First-principles data

Compound & Symmetry & System & Theory & Elastic constant C44 [GPa] & Largest spin moment on one atom [μB] & Poisson's ratio (Hill average) & Longitudinal speed of sound in a polycrystal [km/s] & Transverse speed of sound in a polycrystal [km/s] & Elastic Debye temperature [K] \\
\hline
CsRb$_{3}$Gd$_{4}$S$_{8}$ & No. 166 & on the lattice of CsRb3Gd4Se8 & HSE12 & 12.86 & 7.032 & 0.197 & 3.515 & 2.159 & 223.5 \\